1. substrate-free HfO2 film 10 cation layers thick, cut parallel to the (110) plane of the monoclinic P21/c crystal, bare: one-shot HSE06 on r²SCAN+rVV10 orbitals and geometries (remark: not checked against measurements) surface formation energy (mean of both faces) 1.52 J m⁻², E − E(bulk monoclinic P21/c) 359.0 meV per cation